First-principles data

PbSb2Te4 in R-3m | r2SCAN+rVV10 | magnetic moment per atom: 0.00 μB/atom
CuScTi11O24 in P2_1/m | r2SCAN+U | magnetic moment per atom: 0.00 μB/atom